Computed values

EAM (force field) predicts that the Mg-Pd compound MgPd8 (space group I4/mmm) has an elastic tensor component C44 of 59.12 GPa, a Poisson's ratio (Voigt–Reuss–Hill average) of 0.393, a longitudinal sound velocity v_l (polycrystalline) of 4.483 km/s, a shear sound speed (polycrystalline) of 1.886 km/s and an elastic Debye temperature θ_D of 255.8 K. SevenNet-l3i5 (machine-learned potential) predicts that perovskite CuRbF3 (space group I4/mcm) has an elastic tensor component C44 of 24.54 GPa, a Poisson's ratio (Voigt–Reuss–Hill average) of 0.259, a longitudinal sound velocity v_l (polycrystalline) of 3.436 km/s, a shear sound speed (polycrystalline) of 1.959 km/s and an elastic Debye temperature θ_D of 262.4 K. PET-MAD-S 1.6 (machine-learned potential) predicts that W2Rh3Zn (space group P4/mmm) has an elastic tensor component C44 of 135.6 GPa, a Poisson's ratio (Voigt–Reuss–Hill average) of 0.303, a longitudinal sound velocity v_l (polycrystalline) of 5.035 km/s, a shear sound speed (polycrystalline) of 2.674 km/s and an elastic Debye temperature θ_D of 367.4 K. MACE-MPA-0 (machine-learned potential) gives Sc2Ca2Sb2P (space group I4/mmm) an elastic tensor component C44 of 20.49 GPa, a Poisson's ratio (Voigt–Reuss–Hill average) of 0.248, a longitudinal sound velocity v_l (polycrystalline) of 4.946 km/s, a shear sound speed (polycrystalline) of 2.864 km/s and an elastic Debye temperature θ_D of 314.0 K. WC gives the sodium magnesium aluminum selenide NaMg2AlSe4 (space group I-42m) an elastic tensor component C44 of 21.06 GPa, a maximum zone-centre vibrational frequency of the computational cell of 364.1 cm-1, a Poisson's ratio (Voigt–Reuss–Hill average) of 0.362, a longitudinal sound velocity v_l (polycrystalline) of 4.015 km/s, a shear sound speed (polycrystalline) of 1.868 km/s and an elastic Debye temperature θ_D of 209.7 K. PET-OMAD-S (machine-learned potential) gives Mg4Pd2GaAl (space group P-6m2) an elastic tensor component C44 of 37.57 GPa, a Poisson's ratio (Voigt–Reuss–Hill average) of 0.281, a longitudinal sound velocity v_l (polycrystalline) of 5.242 km/s, a shear sound speed (polycrystalline) of 2.893 km/s and an elastic Debye temperature θ_D of 368.1 K. PET-MAD-S 1.6 (machine-learned potential) predicts that Sc5SiS4 (space group I4/m) has an elastic tensor component C44 of 48.86 GPa, a maximum zone-centre vibrational frequency of the computational cell of 390.1 cm-1, a Poisson's ratio (Voigt–Reuss–Hill average) of 0.212, a longitudinal sound velocity v_l (polycrystalline) of 7.133 km/s, a shear sound speed (polycrystalline) of 4.312 km/s and an elastic Debye temperature θ_D of 538.1 K. PET-MAD-S 1.6 (machine-learned potential) gives Sc4C2SbTe (space group P-6m2) an elastic tensor component C44 of 74.32 GPa, a Poisson's ratio (Voigt–Reuss–Hill average) of 0.208, a longitudinal sound velocity v_l (polycrystalline) of 6.013 km/s, a shear sound speed (polycrystalline) of 3.653 km/s and an elastic Debye temperature θ_D of 457.4 K. PET-OMat-S (machine-learned potential) gives In4HgAs4Se (space group R3m) an elastic tensor component C44 of 20.36 GPa and a Poisson's ratio (Voigt–Reuss–Hill average) of 0.288. EAM (force field) predicts that the Ta-W compound Ta4W5 (space group I4/mmm) has an elastic tensor component C44 of 122.6 GPa, a Poisson's ratio (Voigt–Reuss–Hill average) of 0.312, a longitudinal sound velocity v_l (polycrystalline) of 4.665 km/s, a shear sound speed (polycrystalline) of 2.440 km/s and an elastic Debye temperature θ_D of 318.1 K. MACE-MPA-0 (machine-learned potential) predicts that the Mg-Mn-Au compound MgMnAu2 (space group P4/mmm) has an elastic tensor component C44 of 54.67 GPa, a Poisson's ratio (Voigt–Reuss–Hill average) of 0.355, a longitudinal sound velocity v_l (polycrystalline) of 3.441 km/s, a shear sound speed (polycrystalline) of 1.631 km/s and an elastic Debye temperature θ_D of 211.1 K. PBEsol gives SbP3 (space group R3) an elastic tensor component C44 of 39.09 GPa, a Poisson's ratio (Voigt–Reuss–Hill average) of 0.303, a longitudinal sound velocity v_l (polycrystalline) of 3.916 km/s, a shear sound speed (polycrystalline) of 2.081 km/s and an elastic Debye temperature θ_D of 248.6 K. SevenNet-l3i5 (machine-learned potential) gives the Hf-Ta-Mo compound HfTa5Mo4 (space group P4/mmm) an elastic tensor component C44 of 39.82 GPa, a Poisson's ratio (Voigt–Reuss–Hill average) of 0.405, a longitudinal sound velocity v_l (polycrystalline) of 4.186 km/s, a shear sound speed (polycrystalline) of 1.670 km/s and an elastic Debye temperature θ_D of 216.6 K. EAM (force field) predicts that the Ti-W-Co compound Ti2WCo (space group Cmmm) has an elastic tensor component C44 of 99.76 GPa, a Poisson's ratio (Voigt–Reuss–Hill average) of 0.332, a longitudinal sound velocity v_l (polycrystalline) of 5.282 km/s, a shear sound speed (polycrystalline) of 2.650 km/s and an elastic Debye temperature θ_D of 353.8 K. SevenNet-l3i5 (machine-learned potential) predicts that the Nb-Co-Al compound Nb2CoAl3 (space group P63/mmc) has an elastic tensor component C44 of 74.57 GPa, a Poisson's ratio (Voigt–Reuss–Hill average) of 0.289, a longitudinal sound velocity v_l (polycrystalline) of 6.571 km/s, a shear sound speed (polycrystalline) of 3.579 km/s and an elastic Debye temperature θ_D of 484.1 K. MACE-MPA-0 (machine-learned potential) predicts that Al2Ti8CN5 (space group P-3m1) has an elastic tensor component C44 of 149.5 GPa and a Poisson's ratio (Voigt–Reuss–Hill average) of 0.217.